DFT results

| Crystal | Space group | Case | Theory | Remark | Formation energy E_f [eV] |
|---|---|---|---|---|---|
| MgMn2Cl6 | C2/m | neutral Mn vacancy, 36-atom cell, from the pure elements | r²SCAN+rVV10 | not the ground state | 4.4 |